Calculated properties

orthorhombic ordered InP$_{0.5}$As$_{0.5}$ [Pmn2$_{1}$] by GFN1-xTB (tight binding) → compression modulus 60 GPa
rhombohedral C7 Pb1 Si6 [R3m] by MACE-MPA-0 (machine-learned potential) → compression modulus 208 GPa